With LAK on r²SCAN geometries, we obtain for a Zn atom (bonded to 4 O; 3.37 Å from the defect) at an O vacancy (charge 0; the missing O was bonded to 4 Zn; nearest metals Zn at 1.5 Å, Zn at 1.8 Å, Zn at 1.9 Å, Zn at 2.8 Å and Zn at 3.3 Å) in a-InGaZnO (In:Ga:Zn = 1:1:4) (remark: such values missed their lab check; a learned potential made the glass) an electric quadrupole interaction constant C_Q(⁶⁷Zn) of 20.6 MHz.
Calculations on [Ni(C₇H₆N₂)(H₂O)₅]²⁺(aq) (octahedral, triplet, ligand bound by 1 ring N, protonated at ring N; ligand, in any protonation state: benzimidazole) with B3LYP-D4/C-PCM with no outer waters yield a r(O–H) for the most positive H of 0.971 Å, a zero-point energy correction of 643.3 kJ mol⁻¹ and a coordination number of nickel of 6.
Calculations on an O atom (neighbours Ga at 1.86 Å (which has 4 O), In at 2.05 Å (5 O), In at 2.28 Å (6 O), In at 2.57 Å (6 O); 2.08 Å from the defect) at an O vacancy (charge +2; the missing O was bonded to 2 In and 1 Ga; nearest metals In at 2.0 Å, In at 2.2 Å, Ga at 2.3 Å, In at 3.6 Å and Zn at 3.8 Å) in a-InGaZnO (In:Ga:Zn = 10:1:1) with DFT (r2SCAN) (remark: such values missed their lab check; a learned potential made the glass; includes a lasting rearrangement of the glass) yield a nuclear quadrupole coupling constant C_Q of ¹⁷O of 4.50 MHz and a ηQ of 0.42.
With harmonic transition-state theory on r²SCAN+rVV10//rev-vdW-DF2, we obtain for the reaction CN* → C* + N* on Rh(111) precovered with 6.0 N per nm² (1.01 nm² cell) (remark: the same calculation in rev-vdW-DF2 missed its lab check on clean surfaces' barriers; the layer rearranges into a lower form than its reference; the layer has a lower arrangement that the search missed; the slab's lower magnetic state isn't used) a log10(k_rev/s⁻¹) at 300 °C, per site at unit coverages of -2.1.
With optB86b-vdW, we obtain for an antiparallel bilayer of WSi2N4 sliding from AbBcBbA BaAcAaB to AbBcBbA CbBaBbC stacking (sites lettered from the bottom, anions in capitals) (remark: not checked against measurements) a cell parameter a (kept at the isolated-layer value) of 2.908 Å.
Calculations on I(Si) in FeSi-type RuSi (μi = μi(pure element) for every species) with rev-vdW-DF2 with HSE06 band edges (remark: an unsure finite-size correction; not checked against measurements) yield a formation energy (EF = Eg/2) of 5.72 eV and a favored charge state for the Fermi level at the gap center of 2 e.
With HSE06 + Boltzmann transport with a constant mean free path, we obtain for the Ca-Au compound CaAu [#63] (structure optimized with r2SCAN, axes chosen so that b > c > a) (remark: not checked against measurements) a relative resistivity change in a transverse magnetic field (orbital effect, averaged over three axes, B times mean free path of 100 T nm) of 1.4 %, a relative resistivity change in a transverse magnetic field (orbital effect, averaged over three axes, B times mean free path of 1000 T nm) of 39 %, a longitudinal orbital magnetoresistance Δρ/ρ at Bℓ = 100 T nm, averaged over three axes of 0.50 % and a longitudinal orbital magnetoresistance Δρ/ρ at Bℓ = 1000 T nm, averaged over three axes of 12 %.
Calculations on an I atom (bonded to Si) of intact adsorbed SiH2I2 on Mo(110) slab with a p(2×1) array of O adatoms in threefold-coordinated hollows (½ monolayer) (θ = 0.89 nm⁻²) with r²SCAN ΔSCF on r²SCAN+rVV10 geometries (remark: its lab check passed, but had no case like this; at best metastable, as a reacted form is lower) yield an EB(I 3d5/2) (EF = 0, calibrated to one experimental line) of 620.53 eV.
With RPBE, we obtain for Sc replacing Al at the Σ3 (112) symmetric tilt boundary about [1-10] in Cu3Au-type Al₃Sc (one antisite atom per 1.64 nm²) (remark: not checked against measurements) an energy change on moving the solute from a substitutional site in bulk Al₃Sc to the most stable segregation site of -1.57 eV.
With HSE06 on r²SCAN geometries, we obtain for a Ga atom (neighbours O at 1.83, 1.92, 1.92 and 2.12 Å; nearest metal In at 2.94 Å; 1.5 Å from the defect) at an O vacancy (charge +1; the missing O was bonded to 2 Ga and 1 Zn; nearest metals Ga at 1.5 Å, Ga at 1.6 Å, Zn at 3.0 Å, Zn at 3.1 Å and Zn at 3.5 Å) in a-InGaZnO (In:Ga:Zn = 1:3:6) (remark: a learned potential made the glass; this form is never the stable one in HSE06) a s-like net spin within the atom's PAW radius of 0.035 electrons, an α minus β p-electron population in the atom's PAW sphere of 0.036 electrons and a d-orbital spin population in the atom's PAW sphere of 0.012 electrons.
With transition-state theory on optB88-vdW//r²SCAN+rVV10, we obtain for the reaction O-H* + HfCl4 → O-HfCl3* + HCl at a full inhibitor layer of bis(dimethylamino)dimethylsilane (bound by SiMe2(NMe2)2 + H* → SiC4H12N* + C2H7N; 3.1 per nm²), less one molecule per cell, on amorphous Ta₂O₅ film surface with an areal OH density of 4.7/nm² (10 Pa gas pressure, 1.27 nm² cell) (remark: not checked against measurements; one patch of a glass that a learned potential made; other bonds change too; the slab has a lower form; with estimated vibrations) a log10 γ (γ = reaction probability per collision) at 250 °C of -0.8.
With hybrid DFT (HSE06), we obtain for a Si dangling bond (backed by one Ge, one O and one Si) with P in place of the Si near the interface of HfO2/SiO2 on Si0.5Ge0.5(001) strained to Si (0.6 Å below interface 1 on the Si₀.₅Ge₀.₅ side, top SiO₂/Si₀.₅Ge₀.₅(001) interface) (remark: one site in one model; shallow levels aren't counted) a charge state stable throughout the band gap of Si₀.₅Ge₀.₅ of 0.00 e.
Calculations on the reaction C6H12BO3* + H* → C6H13BO3 at a full inhibitor layer of pinacolborane (bound by HBpin + H* → BC6H12O2* + H2; 3.3 per nm²) on amorphous HfO₂ film surface with an areal OH density of 6.7/nm² (surface cell area 1.19 nm²) with r²SCAN+rVV10 (remark: one patch of a glass that a learned potential made) yield a Bader charge on the reacting Hf atom in the transition state of 2.72 e and a Bader charge on the reacting H atom in the transition state of 0.62 e.
With r²SCAN+rVV10, we obtain for a top Mg atom (originally bonded to 5 Cl) carrying 1 PMe3 on MgCl2(10-14) (1.56 nm² cell) a Bader charge on Mg of 1.72 e, a total ligand charge by Bader partitioning of 0.04 e, a displacement of the Mg atom away from the surface of 0.32 Å, a shortest magnesium–surface bond length of 2.44 Å and a number of remaining Mg–surface bonds of 5.
Calculations on an O atom (bonded to 2 In and 2 Ga at 1.83 to 2.30 Å) in a-InGaZnO (In:Ga:Zn = 1:3:2) (no defects, quench #5) with DFT (r2SCAN) (remark: such values missed their lab check; a learned potential made the glass) yield a nuclear quadrupole coupling constant C_Q of ¹⁷O of 1.50 MHz and a ηQ of 0.80.
With LAK on r²SCAN geometries, we obtain for a Zn atom (bonded to 5 O at 1.96 to 2.45 Å) in amorphous InGaZnO4 (defect-free, quenched sample 6) (remark: such values missed their lab check; a learned potential made the glass) an electric quadrupole interaction constant C_Q(⁶⁷Zn) of 25.1 MHz.
With transition-state theory on rev-vdW-DF2//r²SCAN+rVV10, we obtain for the reaction O-H* + MoCl5 → O-MoCl4* + HCl at a full inhibitor layer of dichlorodimethylsilane (bound by SiMe2Cl2 + H* → SiC2H6Cl* + HCl; 3.6 per nm²), less one molecule per cell, on amorphous Al₂O₃ film surface with an areal OH density of 7.2/nm² (10 Pa gas pressure, 1.11 nm² cell) (remark: not checked against measurements; one patch of a glass that a learned potential made; the slab has a lower form; with estimated vibrations) a base-10 logarithm of the per-site net rate in s⁻¹ at 250 °C, assuming no competing reactions of -7.7, a base-10 logarithm of the per-site net rate in s⁻¹ at 400 °C, assuming no competing reactions of -6.3 and a base-10 logarithm of the per-site net rate in s⁻¹ at 550 °C, assuming no competing reactions of -5.3.
With rev-vdW-DF2, we obtain for gaseous TiC10H27N3Si in the saturated vapor over solid Ti2(C6H15NSi)2(NMe2)4 (C6H15NSi has SMILES CC(C)(C)[Si](C)(C)[N-2]) (molecular crystal, space group P21/c, Z = 2 in the primitive cell) (remark: this method missed its lab check on differences between like compounds; melting and decomposition are ignored; this method overstates metal-organics' vapor pressures, on average over tenfold; this functional's sublimation energies depend on the pseudopotentials) a mol. frac. at temp. where VP is 1 Torr of 2.8e-17.
With a collision-limit estimate on PBE0-D3(BJ), we obtain for the gas-phase reaction GaCl3(NCMe) → GaCl3 + MeCN (NCMe: acetonitrile) (remark: not checked against measurements) a maximum possible log10 k∞ at 200 °C, k∞ in s⁻¹ of 7.8, a maximum possible log10 k∞ at 300 °C, k∞ in s⁻¹ of 9.5 and a maximum possible log10 k∞ at 400 °C, k∞ in s⁻¹ of 10.6.
Calculations on polar Pca2₁ Hf₀.₅Zr₀.₅O₂ containing B on 6.25% of cation sites together with compensating O-site vacancies on 1.56% of O sites (zero pressure, one Hf₁₅Zr₁₅B₂O₆₃ SQS) with HSE06 on r²SCAN+rVV10 geometries (remark: not checked against measurements) yield a calculated E_gap (counting any defect levels) of 5.4 eV.
With rev-vdW-DF2, we obtain for CHCHC* on Ru(10-11) a q_Bader(ads) of -0.92 e, a change in work function due to adsorption of one adsorbate per 0.93 nm² of -0.54 eV and a highest-frequency harmonic mode of the adsorbate of 2998 cm^-1.
Calculations on the aqueous oxidation of the Si-Si bond of SiH(OSiH3)2-SiH3 (a cluster model of silicon's native oxide) by peracetic acid (stepwise oxidation mechanism, 3 additional explicit waters, etchant concentration 1 mol/L) with r²SCAN-D4/SMD//B3LYP-D4 (remark: this method missed its lab check) yield a relative Gibbs energy of the pre-reactive complex (25 °C, separated reactants as zero) of 27.9 kJ mol⁻¹, a Gibbs free energy of the first transition state (Si-O bond formation and 2 H transfers) relative to the separated reactants at 25 °C of 52.7 kJ mol⁻¹, a free energy ΔG of the reaction intermediate referenced to infinitely separated reactants (adduct, 25 °C) of 52.0 kJ mol⁻¹, a free energy of the second transition state (formation of the Si-O bond, cleavage of the Si-Si and O-O bonds and 2 hydrogen transfers) with respect to the isolated reactants at 25 °C of 41.3 kJ mol⁻¹ and a ΔGPC relative to isolated reactants (T = 25 °C) of -516.5 kJ mol⁻¹.
Calculations on a free-standing (001) slab of polar orthorhombic (Pca21) HfO₂ with 6 cation layers (polar axis along c, 1×2 supercell (52 Å²) with 2 OH⁻ adsorbed on the positive surface and 2 H⁺ on the negative surface, 2 Al substituting for Hf and 1 oxygen vacancy, dopants in the outermost cation layer of the negative polar surface) with PBEsol on r²SCAN+rVV10 geometries (remark: not checked against measurements) yield an E_sol (α-Al2O3 and m-HfO₂ references) of -0.006 eV per Al.
Calculations on HMe-amd adsorbed on Sc/Si-terminated ScSi(010) (axes c < a < b) (HMe-amd: N,N'-dimethylacetamidine) with optB88-vdW//rev-vdW-DF2 (remark: the same calculation in rev-vdW-DF2 missed its lab check on binding energies; the program warned about an electronic state) yield a harmonic ΔG_ads at 200 °C, 10 Pa of -0.42 eV, a harmonic ΔG_ads at 300 °C, 10 Pa of -0.12 eV and a harmonic ΔG_ads at 400 °C, 10 Pa of 0.17 eV.